Simulation summary

Calculations on the band of the umbrella of CH3 bonded to Si (one mode per cell) at the reacting site before the step Cl* + SiMe3* → SiMe3Cl (earlier: SiMe3Cl dissociates at its bond to Cl) on bare Mo(110) (1.1 nm² cell) with GGA-PBEsol (remark: not checked against measurements) yield an IR intensity per cell with the field normal to the surface of 2.4 km/mol. With r2SCAN+rVV10, we obtain for the band of the symmetric N-H stretch of weakly hydrogen-bonded NH2 bonded to Hf and Si (2 modes per cell) at the reacting site after the step N-HfCl3* + N2H4 → N-HfCl2(NHNH2)* + HCl (earlier: HfCl4 binds at N-H and loses Cl as HCl) on (0001)-oriented β-Si$_{3}$N$_{4}$ with 6.0 NH$_{2}$ and 6.0 NH surface species per nm² (1.5 nm² cell) (remark: not checked against measurements; the product may have lower forms) an IR intensity per cell with the field normal to the surface of 18 km/mol. With r2SCAN+rVV10, we obtain for the band of the antisymmetric N-C stretch of CH3 bonded to N (one mode per cell) at the reacting site after the step Ge-H* + SiMe3(NMe2) → Ge-NMe2* + SiHMe3 on (2×1)-reconstructed Ge(100) surface with each dimer atom capped by a single H (1.3 nm² cell) (remark: not checked against measurements; the product may have lower forms) an IR intensity per cell with the field normal to the surface of 2.8 km/mol. Calculations on the band of the antisymmetric deformation of CH3 bonded to N (mixed with the umbrella of CH3 bonded to N; the higher in wavenumber of 2 such; 2 modes per cell) at the reacting site before the step SiMe3* → SiMe2* + Me* (earlier: SiMe3(NMe2) dissociates at its bond to NMe2) on pristine Ru(0001) (1.0 nm² cell) with r2SCAN+rVV10 (remark: not checked against measurements) yield an IR intensity per cell with the field normal to the surface of 3.6 km/mol. Calculations on the band of the umbrella of CH3 bonded to C (mixed with the wag of CH2 bonded to C and N; 7 modes per cell) at the reacting site after the step Si-H* + Hf(NEt2)4 → Si-Hf(NEt2)3* + HNEt2 on (2×1)-reconstructed Si(100) surface with each dimer atom capped by a single H (1.2 nm² cell) with r2SCAN+rVV10 (remark: not checked against measurements; the product may have lower forms) yield an IR intensity per cell with the field normal to the surface of 9.4 km/mol. With GGA-PBEsol, we obtain for the band of the Si-O stretch of OH bonded to Si (mixed with the bend of OH bonded to Si; motion of the slab's own bonds; the lower in wavenumber of 2 such; one mode per cell) at the reacting site after the step O-H* + Hf(MeCp)2Me(OMe) → O-Hf(MeCp)2Me* + MeOH on SiO$_{2}$(101) (α-cristobalite, 4.9 single silanols/nm²) (1.6 nm² cell) (remark: not checked against measurements; the product may have lower forms) an IR intensity per cell with the field normal to the surface of 63 km/mol. With rev-vdW-DF2, we obtain for the band of the O-H stretch of OH bonded to two Al (the lower in wavenumber of 2 such; 2 modes per cell) at the reacting site before the step O-H* + HfBr4 → O-HfBr3* + HBr on hydroxylated alpha-Al$_{2}$O$_{3}$ (0001) carrying 15.3 × 10¹⁴ bridging OH/cm² (1.4 nm² cell) (remark: not checked against measurements) an IR intensity per cell with the field normal to the surface of 13 km/mol. With GGA-PBEsol, we obtain for the band of the antisymmetric C-H stretch of CH3 bonded to N (the higher in wavenumber of 2 such; 3 modes per cell) at the reacting site after the step Si-H* + Hf(NMe2)4 → Si-Hf(NMe2)3* + HNMe2 on Si$_{0.5}$Ge$_{0.5}$(100)-(2×1) with the single dangling bond of every dimer atom passivated by H (1.2 nm² cell) (remark: not checked against measurements; one random arrangement of the alloy; the product may have lower forms) an IR intensity per cell with the field normal to the surface of 2.8 km/mol. With rev-vdW-DF2, we obtain for the band of the bend of OH bonded to Ga and In (the highest in wavenumber of 3 such; one mode per cell) at the reacting site before the step O-H* + AlMe3 → O-AlMe2* + CH4 on amorphous InGaZnO4 with 6.9 OH per nm² (1.2 nm² cell) (remark: not checked against measurements; one small patch, and a learned potential made the glass) an IR intensity per cell with the field normal to the surface of 4.7 km/mol. With r2SCAN+rVV10, we obtain for the band of the bend of CH bonded to two C, Ir and Pt (mixed with the C-C stretch of CH bonded to two C, Ir and Pt; C-C stretch of C bonded to three C and Pt; the highest in wavenumber of 5 such; one mode per cell) at the reacting site after the step Pt(MeCp)Me3 → C9H15Pt* + H* (Pt(MeCp)Me3 dissociates at a C-H bond of the ring's methyl) on pristine Ir(111) (1.0 nm² cell) (remark: not checked against measurements; the product may have lower forms) an IR intensity per cell with the field normal to the surface of 0.0 km/mol. Calculations on the band of the antisymmetric deformation of CH3 bonded to Al and Hf (the lower in wavenumber of 2 such; one mode per cell) at the reacting site after the step O-H* + AlMe3 → O-AlMe2* + CH4 on hydroxylated monoclinic HfO2(-111), with 2.3 terminal OH and 2.3 bridging OH per nm² (1.3 nm² cell) with r2SCAN+rVV10 (remark: not checked against measurements; the product may have lower forms) yield an IR intensity per cell with the field normal to the surface of 0.0 km/mol. Calculations on the band of the Hf-O stretch of O bonded to two Ga and Hf (mixed with the Ga-O stretch of O bonded to two Ga and Hf; skeletal bend at Ga bonded to five O; one mode per cell) at the reacting site after the step HfCl4 → HfCl3* + Cl* on bare β-Ga2O3(010) (1.4 nm² cell) with r2SCAN+rVV10 (remark: not checked against measurements; other bonds also changed, which the equation doesn't show; the product may have lower forms) yield an IR intensity per cell with the field normal to the surface of 26 km/mol.